Relaxed structures from a DFT study of an ordered monolayer of the amine C6H7N (R-NH2 → RNH2*, R = phenyl) on bare RuO2(110)

They can include metastable forms, forms that only their symmetry keeps from distorting, and reference structures, such as a clean host or a free molecule. Many lattices were held, and may come from another functional. Learned potentials proposed many of the starting structures, and made any amorphous part.

A slab (12 C, 14 H, 2 N, 24 O and 12 Ru atoms), relaxed in rev-vdW-DF2 with the first 12 atoms held:
64
Lattice="5.1393 -3.4846 0 3.544 5.2269 0 0 0 36" pbc="T T F"
O 2.57 -1.742 1
O 0 0 1
Ru 3.855 -2.614 2.229
O 4.937 -1.017 2.229
Ru 1.285 -0.871 2.229
O 2.367 0.725 2.229
Ru 4.342 0.871 2.229
O 6.316 1.017 2.229
Ru 1.772 2.613 2.229
O 3.747 2.759 2.229
O 2.57 -1.742 3.457
O 0 0 3.457
O 4.337 0.86 4.136
O 1.764 2.603 4.139
O 4.535 -1.61 5.409
Ru 5.613 -0.001 5.369
O 1.966 0.133 5.406
O 6.704 1.595 5.381
Ru 3.063 1.73 5.365
O 4.139 3.334 5.375
Ru 6.107 3.476 5.402
Ru 3.537 5.217 5.41
O 4.336 0.874 6.632
O 1.782 2.61 6.582
O 6.074 3.443 7.334
O 3.504 5.161 7.363
O 4.908 -1.057 8.5
Ru 6.88 -0.898 8.481
O 2.344 0.712 8.572
Ru 4.327 0.825 8.605
O 6.295 0.971 8.616
Ru 7.372 2.574 8.599
Ru 4.803 4.322 8.612
O 3.702 2.712 8.668
O 8.662 1.723 9.716
O 2.615 -1.683 10.02
H 3.147 -0.911 10.343
H 5.814 -1.545 10.389
N 4.375 0.813 10.592
H 3.868 1.608 11.002
C 5.998 -0.918 11.271
C 5.223 0.251 11.517
H 5.04 3.748 11.584
H 3.575 4.509 12.025
H 2.168 1.08 12.091
C 1.64 2.015 12.286
N 4.39 3.984 12.338
C 5.278 0.808 12.823
H 4.669 1.689 13.035
H 3.34 -1.755 13.117
C 6.829 -0.902 13.559
C 4.908 4.232 13.593
C 6.062 0.241 13.816
C 2.697 -1.341 13.902
H 2.298 2.128 14.344
H 8.228 1.615 14.373
C 4.111 4.799 14.609
H 6.062 0.693 14.812
C 3.195 -1.146 15.189
H 4.235 -1.408 15.399
C 1.074 -0.249 15.892
C 2.391 -0.609 16.198
H 0.433 0.184 16.665
H 2.788 -0.464 17.204

A slab (12 C, 14 H, 2 N, 24 O and 12 Ru atoms), relaxed in rev-vdW-DF2 with the first 12 atoms held:
64
Lattice="5.1393 -3.4846 0 3.544 5.2269 0 0 0 36" pbc="T T F"
O 2.57 -1.742 1
O 0 0 1
Ru 3.855 -2.614 2.229
O 4.937 -1.017 2.229
Ru 1.285 -0.871 2.229
O 2.367 0.725 2.229
Ru 4.342 0.871 2.229
O 6.316 1.017 2.229
Ru 1.772 2.613 2.229
O 3.747 2.759 2.229
O 2.57 -1.742 3.457
O 0 0 3.457
O 4.353 0.89 4.135
O 1.786 2.631 4.128
Ru 5.642 0.009 5.349
Ru 5.15 -3.468 5.409
Ru 2.581 -1.725 5.428
O 4.549 -1.586 5.372
O 1.981 0.154 5.376
O 6.721 1.62 5.414
Ru 3.06 1.76 5.354
O 4.156 3.359 5.418
O 6.907 -0.87 6.583
O 4.349 0.869 6.58
O 5.183 -3.407 7.345
O 2.627 -1.661 7.386
Ru 4.38 0.946 8.476
O 6.343 1.073 8.548
Ru 1.828 2.677 8.507
O 3.793 2.824 8.497
O 2.419 0.805 8.629
Ru 3.925 -2.556 8.656
O 5 -0.927 8.66
Ru 1.309 -0.781 8.651
O 2.604 -1.685 9.742
O 3.544 5.225 9.931
H 7.722 0.367 10.565
N 2.037 2.952 10.626
H 4.679 2.271 10.67
H 6.23 -0.326 10.967
C 4.049 1.745 11.401
C 2.678 2.028 11.517
H 4.455 -2.957 11.613
H 3.189 -1.887 12.108
N 3.898 -2.563 12.38
H 5.739 0.827 12.365
C 4.66 0.964 12.389
C 1.947 1.511 12.588
H 6.026 -1.728 12.683
H 3.776 4.069 13.139
C 3.94 0.465 13.472
C 2.577 0.744 13.567
C 7.426 2.083 13.625
C 3.118 4.465 13.919
H 4.448 -0.109 14.251
H 1.996 0.402 14.426
H 5.898 3.391 14.422
C 6.569 2.559 14.642
C 3.087 3.871 15.179
H 3.723 3.003 15.371
C 6.556 1.963 15.899
C 7.383 0.871 16.183
H 5.884 2.353 16.667
H 7.363 0.399 17.166

A slab (12 C, 14 H, 2 N, 24 O and 12 Ru atoms), relaxed in rev-vdW-DF2 with the first 12 atoms held:
64
Lattice="5.1393 -3.4846 0 3.544 5.2269 0 0 0 36" pbc="T T F"
O 2.57 -1.742 1
O 0 0 1
Ru 3.855 -2.614 2.229
O 4.937 -1.017 2.229
Ru 1.285 -0.871 2.229
O 2.367 0.725 2.229
Ru 4.342 0.871 2.229
O 6.316 1.017 2.229
Ru 1.772 2.613 2.229
O 3.747 2.759 2.229
O 2.57 -1.742 3.457
O 0 0 3.457
O 4.34 0.871 4.139
O 1.771 2.613 4.139
Ru 2.572 -1.744 5.4
O 4.545 -1.605 5.393
Ru 0.003 0 5.419
Ru 5.626 0 5.363
O 1.971 0.142 5.394
O 6.716 1.6 5.39
Ru 3.057 1.745 5.363
O 4.144 3.345 5.389
O 6.906 -0.874 6.6
O 4.345 0.879 6.599
O 6.122 3.476 7.33
O 3.545 5.206 7.371
Ru 4.348 0.855 8.523
Ru 1.781 2.6 8.527
O 4.958 -1.031 8.562
O 2.378 0.726 8.581
O 6.306 0.997 8.597
Ru 7.379 2.614 8.626
O 3.764 2.73 8.578
Ru 4.861 4.328 8.627
O 3.518 5.166 9.745
O 2.626 -1.683 9.878
H 5.276 -0.11 10.634
H 3.018 2.08 10.637
H 3.662 -0.384 10.682
N 4.377 0.382 10.724
N 2.22 2.724 10.725
H 2.655 3.67 10.701
H 0.563 0.685 11.495
H 5.636 2.676 11.525
C 6.761 -0.994 12.03
C 4.362 1.005 12.038
C 5.966 -2.109 12.305
C 5.095 2.159 12.329
H 3.07 -0.529 12.776
H 7.685 0.775 12.79
C 7.073 -0.09 13.045
C 3.638 0.363 13.042
C 5.533 -2.317 13.618
C 5.119 2.625 13.647
H 4.923 -3.187 13.861
H 5.692 3.518 13.899
C 6.654 -0.316 14.351
C 3.683 0.825 14.353
C 5.887 -1.442 14.643
C 4.436 1.957 14.662
H 3.134 0.295 15.135
H 6.932 0.387 15.14
H 5.55 -1.629 15.666
H 4.476 2.329 15.689

A slab (12 C, 14 H, 2 N, 24 O and 12 Ru atoms), relaxed in rev-vdW-DF2 with the first 12 atoms held:
64
Lattice="0.9744 6.9692 0 -5.1393 3.4846 0 0 0 36" pbc="T T F"
O 0 0 1
O -2.569 1.742 1
Ru -1.285 0.871 2.229
O -0.202 2.467 2.229
Ru -3.854 2.613 2.229
O -2.772 4.21 2.229
Ru -0.797 4.356 2.229
Ru -3.367 6.098 2.229
O -1.393 6.244 2.229
O -3.962 7.986 2.229
O 0 0 3.457
O -2.569 1.742 3.457
O -0.802 4.35 4.133
O -3.37 6.095 4.125
Ru -2.097 5.23 5.348
Ru -4.644 6.959 5.349
O -0.598 1.875 5.401
O -3.175 3.621 5.401
O -0.998 6.826 5.39
Ru 0.971 6.963 5.43
O -3.567 8.568 5.392
Ru -1.596 8.708 5.411
O -0.798 4.36 6.558
O -3.369 6.095 6.597
O -1.599 8.691 7.347
O 0.962 6.945 7.383
Ru -0.792 4.328 8.435
Ru -3.377 6.067 8.539
O -0.209 2.464 8.574
O -2.746 4.187 8.568
O -1.405 6.199 8.612
O -3.971 7.948 8.593
Ru -0.34 7.837 8.661
Ru -2.866 9.547 8.654
O -5.133 3.482 9.757
O -1.607 8.711 9.883
H 0.193 4.551 10.727
N -3.272 5.885 10.678
H -3.032 4.888 10.779
H -2.423 6.426 10.973
C 0.058 3.853 11.565
H -1.442 8.206 11.602
C -4.284 6.197 11.668
H -0.371 7.088 12.264
N -1.327 7.447 12.297
H -1.427 5.068 12.535
C -0.814 4.171 12.61
C -4.34 5.409 12.823
H -3.686 4.536 12.908
H -3.091 9.323 12.964
C -1.822 7.691 13.581
C -0.851 3.404 13.773
C -2.751 8.719 13.811
C -0.03 2.282 13.883
H -0.703 6.091 14.504
H -1.513 3.682 14.597
C -1.412 6.903 14.672
H -0.035 1.686 14.798
C -3.207 8.979 15.102
H -3.897 9.808 15.272
C -1.887 7.158 15.956
C -2.782 8.206 16.186
H -1.546 6.534 16.787
H -3.142 8.42 17.194

A slab (12 C, 14 H, 2 N, 36 O and 18 Ru atoms), relaxed in rev-vdW-DF2 with the first 18 atoms held:
82
Lattice="7.7089 -5.2269 0 3.544 5.2269 0 0 0 36" pbc="T T F"
O 5.139 -3.485 1
O 2.57 -1.742 1
O 0 0 1
Ru 6.424 -4.356 2.229
O 7.507 -2.76 2.229
Ru 3.855 -2.614 2.229
O 4.937 -1.017 2.229
Ru 1.285 -0.871 2.229
Ru 6.911 -0.871 2.229
O 8.886 -0.725 2.229
O 2.367 0.725 2.229
Ru 4.342 0.871 2.229
O 6.316 1.017 2.229
Ru 1.772 2.613 2.229
O 3.747 2.759 2.229
O 5.139 -3.485 3.457
O 2.57 -1.742 3.457
O 0 0 3.457
O 6.922 -0.861 4.14
O 4.351 0.887 4.14
O 1.778 2.622 4.136
Ru 5.141 -3.471 5.407
O 7.115 -3.34 5.388
Ru 2.574 -1.728 5.403
Ru 8.213 -1.744 5.361
O 4.544 -1.588 5.375
O 9.291 -0.129 5.41
Ru 0.011 0.009 5.413
Ru 5.621 0.017 5.366
O 1.98 0.156 5.374
O 6.713 1.614 5.405
Ru 3.068 1.754 5.373
O 4.147 3.353 5.401
O 6.912 -0.876 6.572
O 4.333 0.875 6.631
O 1.783 2.602 6.614
O 5.168 -3.424 7.349
O 2.588 -1.681 7.332
O 0.036 0.049 7.359
Ru 6.923 -0.808 8.463
O 8.883 -0.676 8.533
O 6.361 1.055 8.492
Ru 6.454 -4.289 8.613
O 7.553 -2.675 8.637
Ru 3.878 -2.56 8.596
O 4.966 -0.971 8.582
Ru 1.317 -0.81 8.617
Ru 4.385 0.917 8.601
Ru 1.817 2.675 8.559
O 3.779 2.811 8.603
O 2.403 0.794 8.677
O 5.14 -3.464 9.719
O 7.686 -5.212 9.777
O 2.626 -1.641 10.019
H 3.097 -0.899 10.463
H 10.052 -1.173 10.623
N 4.733 1.081 10.562
N 9.523 -2.069 10.693
H 8.531 -1.827 10.841
H 5.303 -1.584 10.751
H 4.617 2.062 10.84
C 5.934 -0.91 11.327
C 5.709 0.494 11.327
H 1.162 0.641 11.342
C 2.296 2.408 11.825
C 1.868 1.098 12.046
C 6.831 -1.482 12.24
C 6.506 1.287 12.201
H 6.391 2.372 12.163
H 6.917 -2.575 12.268
H 3.491 4.057 12.532
C 3.19 3.02 12.71
C 7.576 -0.69 13.113
C 2.371 0.394 13.143
C 7.418 0.705 13.066
H 2.061 -0.642 13.307
H 8.017 1.344 13.721
H 8.276 -1.146 13.816
C 3.681 2.309 13.806
C 3.281 0.989 14.02
H 4.382 2.786 14.495
H 3.68 0.425 14.866

A slab (12 C, 14 H, 2 N, 36 O and 18 Ru atoms), relaxed in rev-vdW-DF2 with the first 18 atoms held:
82
Lattice="-1.5952 8.7116 0 -6.1137 -3.4846 0 0 0 36" pbc="T T F"
O 0 0 1
O -2.569 1.742 1
O -5.139 3.484 1
O -6.316 -1.017 2.229
Ru -4.341 -0.871 2.229
O -2.367 -0.726 2.229
Ru -1.285 0.871 2.229
O -4.937 1.017 2.229
Ru -3.854 2.613 2.229
O -2.772 4.21 2.229
Ru -6.424 4.356 2.229
Ru -0.797 4.356 2.229
O -5.341 5.952 2.229
Ru -3.367 6.098 2.229
O -1.393 6.244 2.229
O 0 0 3.457
O -2.569 1.742 3.457
O -5.139 3.484 3.457
O -4.34 -0.87 4.131
O -6.906 0.873 4.13
O -3.367 6.102 4.134
Ru -2.071 5.222 5.347
Ru -6.113 -3.483 5.425
Ru -3.067 -1.733 5.352
O -1.968 -0.141 5.391
Ru -5.624 0 5.357
O -4.538 1.601 5.391
Ru -2.566 1.743 5.4
O -0.595 1.884 5.384
O -7.103 3.348 5.406
Ru -5.133 3.485 5.425
O -3.165 3.627 5.384
O -5.739 5.366 5.402
O -4.364 -0.883 6.607
O -6.89 0.882 6.589
O -3.369 6.101 6.557
O -2.558 1.746 7.323
O -6.093 -3.469 7.374
O -5.134 3.484 7.374
Ru -3.353 6.097 8.435
Ru -4.326 -0.865 8.544
O -2.351 -0.736 8.541
O -2.771 4.222 8.549
Ru -0.804 4.37 8.519
O -6.302 -0.988 8.638
O -4.941 1.001 8.621
Ru -6.414 4.358 8.645
O -5.303 5.967 8.626
O -1.41 6.241 8.576
Ru -1.311 0.916 8.657
Ru -3.806 2.572 8.656
O -0.006 0.016 9.746
O -5.138 3.434 9.753
O -2.548 1.752 9.987
H -3.184 0.124 10.613
N -3.818 -0.704 10.695
H -1.534 3.273 10.694
N -1.099 4.221 10.664
H -3.238 -1.548 10.814
H -6.272 0.683 11.071
H -3.699 3.975 11.288
C -1.886 5.158 11.413
H -5.709 -2.4 11.541
H -6.374 3.071 11.64
C -3.225 4.867 11.704
C -4.658 -0.537 11.846
C -1.29 6.317 11.922
C -5.593 -1.521 12.187
H -3.812 1.393 12.315
C -4.543 0.632 12.611
C -3.944 5.709 12.559
H -4.982 5.467 12.801
C -2.014 7.143 12.778
C -3.338 6.839 13.114
H -1.535 8.031 13.195
C -6.417 -1.321 13.296
H -1.055 1.412 13.549
C -5.371 0.816 13.721
H -2.304 -1.227 13.793
C -6.31 -0.158 14.066
H -5.288 1.732 14.31
H -0.854 3.48 14.924

A slab (12 C, 14 H, 2 N, 36 O and 18 Ru atoms), relaxed in rev-vdW-DF2 with the first 18 atoms held:
82
Lattice="7.7089 -5.2269 0 3.544 5.2269 0 0 0 36" pbc="T T F"
O 5.139 -3.485 1
O 2.57 -1.742 1
O 0 0 1
Ru 6.424 -4.356 2.229
O 7.507 -2.76 2.229
Ru 3.855 -2.614 2.229
O 4.937 -1.017 2.229
Ru 1.285 -0.871 2.229
Ru 6.911 -0.871 2.229
O 8.886 -0.725 2.229
O 2.367 0.725 2.229
Ru 4.342 0.871 2.229
O 6.316 1.017 2.229
Ru 1.772 2.613 2.229
O 3.747 2.759 2.229
O 5.139 -3.485 3.457
O 2.57 -1.742 3.457
O 0 0 3.457
O 6.911 -0.868 4.13
O 4.343 0.873 4.131
O 1.774 2.615 4.135
Ru 5.141 -3.483 5.403
O 7.113 -3.342 5.387
Ru 2.575 -1.745 5.431
Ru 8.187 -1.732 5.35
O 4.541 -1.597 5.385
O 9.284 -0.139 5.391
Ru 0.001 0.003 5.423
Ru 5.626 0.001 5.355
O 1.974 0.137 5.405
O 6.712 1.6 5.389
Ru 3.068 1.736 5.353
O 4.149 3.347 5.411
O 9.477 -2.609 6.559
O 6.892 -0.875 6.603
O 4.361 0.876 6.592
O 5.147 -3.477 7.329
O 2.591 -1.746 7.385
O 0.009 0.008 7.369
Ru 1.777 2.618 8.44
Ru 6.926 -0.856 8.533
O 8.901 -0.733 8.537
Ru 4.337 0.872 8.526
O 7.527 -2.735 8.611
O 4.963 -1.008 8.64
O 2.365 0.75 8.55
O 6.304 1.021 8.629
O 3.732 2.742 8.576
Ru 4.833 4.349 8.629
Ru 6.391 -4.315 8.659
Ru 3.919 -2.645 8.682
O 11.232 0.002 9.727
O 2.615 -1.716 9.798
O 8.687 1.686 9.975
H 8.061 0.102 10.606
N 7.417 -0.718 10.699
H 3.595 -0.22 10.688
N 4.036 0.722 10.667
H 7.981 -1.572 10.813
H 4.972 0.657 11.086
H 1.446 0.473 11.328
C 3.252 1.67 11.407
H 4.868 3.088 11.575
H 5.71 -2.494 11.734
C 1.919 1.375 11.721
C 6.599 -0.535 11.862
C 3.843 2.849 11.876
H 7.276 1.491 12.148
C 5.77 -1.567 12.317
C 6.64 0.692 12.54
C 8.914 -2.994 12.564
C 3.117 3.699 12.709
H 7.883 -3.242 12.827
C 9.512 -1.839 13.073
H 3.586 4.613 13.082
C 4.998 -1.366 13.461
H 8.95 -1.177 13.736
C 5.85 0.882 13.677
H 4.357 -2.172 13.826
C 5.032 -0.146 14.146
H 5.864 1.845 14.193
H 4.416 0.004 15.034

A slab (6 C, 7 H, 1 N, 24 O and 12 Ru atoms), relaxed in rev-vdW-DF2 with the first 12 atoms held:
50
Lattice="5.1393 -3.4846 0 3.544 5.2269 0 0 0 36" pbc="T T F"
O 2.57 -1.742 1
O 0 0 1
Ru 3.855 -2.614 2.229
O 4.937 -1.017 2.229
Ru 1.285 -0.871 2.229
O 2.367 0.725 2.229
Ru 4.342 0.871 2.229
O 6.316 1.017 2.229
Ru 1.772 2.613 2.229
O 3.747 2.759 2.229
O 2.57 -1.742 3.457
O 0 0 3.457
O 6.911 -0.868 4.143
O 4.347 0.873 4.14
Ru 2.57 -1.738 5.397
O 4.543 -1.599 5.394
Ru 0.002 0.002 5.404
Ru 5.624 0.007 5.376
O 1.973 0.144 5.389
O 6.712 1.606 5.394
Ru 3.065 1.742 5.371
O 4.145 3.344 5.386
O 4.334 0.874 6.622
O 1.783 2.61 6.606
O 2.561 -1.731 7.328
O 3.55 5.211 7.355
O 4.935 -1.015 8.531
Ru 6.909 -0.856 8.54
O 6.334 1.021 8.538
Ru 3.861 -2.609 8.581
Ru 1.291 -0.864 8.615
O 2.393 0.754 8.64
Ru 4.364 0.865 8.584
O 3.736 2.746 8.651
O 5.133 -3.481 9.697
O 2.617 -1.679 10
H 3.118 -0.942 10.421
H 5.567 -1.623 10.602
N 4.646 0.952 10.58
H 4.4 1.89 10.914
C 6.211 -0.868 11.058
C 5.739 0.471 11.246
H 2.41 1.088 11.754
C 2.138 2.141 11.845
C 6.437 1.297 12.169
H 6.114 2.334 12.284
C 2.813 2.969 12.731
C 7.522 0.816 12.88
H 3.643 2.587 13.329
H 8.046 1.481 13.572

A slab (6 C, 7 H, 1 N, 24 O and 12 Ru atoms), relaxed in rev-vdW-DF2 with the first 12 atoms held:
50
Lattice="0.9744 6.9692 0 -5.1393 3.4846 0 0 0 36" pbc="T T F"
O 0 0 1
O -2.569 1.742 1
Ru -1.285 0.871 2.229
O -0.202 2.467 2.229
Ru -3.854 2.613 2.229
O -2.772 4.21 2.229
Ru -0.797 4.356 2.229
Ru -3.367 6.098 2.229
O -1.393 6.244 2.229
O -3.962 7.986 2.229
O 0 0 3.457
O -2.569 1.742 3.457
O -0.806 4.34 4.126
O -3.375 6.088 4.134
Ru -2.078 5.211 5.348
O -0.607 1.871 5.411
Ru 0.471 3.483 5.352
O -3.177 3.615 5.409
O -1 6.818 5.378
Ru 0.967 6.96 5.428
O -3.575 8.564 5.379
Ru -1.605 8.7 5.407
O -0.796 4.362 6.598
O -3.368 6.091 6.561
O -1.638 8.657 7.344
O 0.928 6.904 7.376
Ru -3.416 6.036 8.438
O -0.229 2.416 8.533
Ru -0.829 4.296 8.538
O -2.804 4.174 8.561
O -3.994 7.902 8.628
O -1.467 6.177 8.657
Ru -0.383 7.796 8.653
Ru -2.897 9.508 8.657
O 0.921 6.901 9.733
O -2.536 1.798 9.896
H -1.665 3.28 10.699
N -0.968 4.059 10.689
H -1.396 4.923 11.045
H -0.141 1.578 11.233
C 0.211 3.708 11.43
C -4.621 5.84 11.625
H -4.312 9.237 11.732
C -4.088 8.188 11.938
C -3.484 5.492 12.36
H -3.277 4.434 12.544
C -2.948 7.826 12.653
C -2.642 6.48 12.876
H -2.285 8.605 13.038
H -1.76 6.206 13.46

A slab (6 C, 7 H, 1 N, 24 O and 12 Ru atoms), relaxed in rev-vdW-DF2 with the first 12 atoms held:
50
Lattice="5.1393 -3.4846 0 3.544 5.2269 0 0 0 36" pbc="T T F"
O 2.57 -1.742 1
O 0 0 1
Ru 3.855 -2.614 2.229
O 4.937 -1.017 2.229
Ru 1.285 -0.871 2.229
O 2.367 0.725 2.229
Ru 4.342 0.871 2.229
O 6.316 1.017 2.229
Ru 1.772 2.613 2.229
O 3.747 2.759 2.229
O 2.57 -1.742 3.457
O 0 0 3.457
O 6.901 -0.884 4.136
O 4.334 0.858 4.128
Ru 3.058 1.728 5.35
O 4.534 -1.614 5.414
Ru 5.613 -0.004 5.354
O 1.961 0.131 5.41
O 6.706 1.592 5.381
Ru 8.675 1.731 5.427
O 4.135 3.335 5.377
Ru 6.105 3.474 5.409
O 4.339 0.873 6.589
O 1.776 2.611 6.576
O 6.072 3.435 7.347
O 3.503 5.16 7.379
O 4.912 -1.068 8.531
Ru 6.869 -0.922 8.467
Ru 4.312 0.809 8.514
O 2.336 0.696 8.563
O 6.271 0.951 8.622
Ru 7.334 2.573 8.65
O 3.697 2.682 8.651
Ru 4.813 4.286 8.663
O 8.645 1.689 9.728
O 2.587 -1.702 9.912
H 3.511 -0.228 10.68
N 4.192 0.566 10.668
H 3.745 1.421 11.022
H 5.173 -1.893 11.124
C 5.381 0.253 11.408
C 5.771 -1.085 11.552
H 5.866 2.319 11.803
C 6.146 1.276 11.979
C 1.767 2.094 12.314
H 2.023 1.042 12.475
C 7.287 0.957 12.711
C 2.53 3.109 12.893
H 7.883 1.761 13.15
H 3.41 2.865 13.493
